rhombohedral Ba₂NdO₆Sb (#148), v_O center by r2SCAN with HSE06 band edges (remark: further charges may be stable) -> ZPL energy for electron capture by the +1 charge state 2.87 eV, Franck–Condon relaxation energy on electron trapping by the +1 charge state 1.26 eV, average vibrational quantum for electron capture by a centre of charge +1 52 meV, lower limit of the Huang-Rhys parameter for electron capture at q = +1 24.2, classical ΔE_b for nonradiative electron capture at charge +1 0.51 eV, PL peak position for radiative electron capture by the +1 charge state 1.60 eV
beta-Si3N4 (P63/m), Cd on Si's site by DFT-HSE06 (remark: further charges may be stable) -> ZPL energy for electron capture by the -1 charge state 4.29 eV, Franck–Condon relaxation energy on electron trapping by the -1 charge state 0.90 eV, average vibrational quantum for electron capture by a centre of charge -1 94 meV, lower limit of the Huang-Rhys parameter for electron capture at q = -1 9.5, classical ΔE_b for nonradiative electron capture at charge -1 3.22 eV, PL peak position for radiative electron capture by the -1 charge state 3.40 eV
zinc-blende CSi, Be_Si center by DFT-HSE06 (remark: further charges may be stable) -> ZPL (h⁺ capture at q = -2) 1.28 eV, structural relaxation energy after a defect of charge -2 captures a hole 0.43 eV, average vibrational quantum for hole capture by a center of charge -2 50 meV, Huang–Rhys factor (lower bound) for hole capture in the -2 charge state 8.6, classical activation barrier to radiationless hole capture at a centre of charge -2 0.41 eV, emission peak energy for radiative hole capture in charge state -2 0.84 eV
HP2-S₂Si, Sᵢ center by r2SCAN with HSE06 band edges -> ZPL energy for electron capture by the +1 charge state 3.19 eV, Franck–Condon relaxation energy on electron trapping by the +1 charge state 0.62 eV, average vibrational quantum for electron capture by a centre of charge +1 39 meV, lower limit of the Huang-Rhys parameter for electron capture at q = +1 15.8, classical ΔE_b for nonradiative electron capture at charge +1 2.68 eV, PL peak position for radiative electron capture by the +1 charge state 2.57 eV